Computed values

thallium neptunium oxide TlNpO4 in C2/c, No. 15 by r²SCAN → field gradient Vzz (Tl) -6.32 ×10²¹ V/m², field gradient's asymmetry (Tl) 0.97, field gradient Vzz (Np) 73.6 ×10²¹ V/m², field gradient's asymmetry (Np) 0.47